BN in F-43m, chromium-on-boron substitution (CrB), q = +1, spin state 2S = 2 / DFT-PBEsol (remark: from a small supercell, whose images affect the defect strongly) / separation between the chromium atom and each of its 4 nearest nitrogen atoms 1.76 Å / k_stretch(Cr–N) for the 4 nearest N atoms 24.3 eV/Å²